Computed values

With CCSD(T)//ωB97X-D3(BJ), we obtain for the gas-phase conversion of In(CH$_{3}$)$_{3}$ to In(CH$_{3}$O)(CH$_{3}$)$_{2}$ via protonolysis by CH$_{3}$OH with release of CH$_{4}$ a reaction enthalpy at 298 K of -71.7 kJ/mol.

Calculations on an adlayer of CH on Si-terminated PtSi(011) (axes b < a < c) (in-plane cell area 1.58 nm²) with rev-vdW-DF2 yield a work function (0.6 per nm²) of 4.95 eV and a mean Bader charge per adsorbate (0.6 per nm²) of -1.39 e.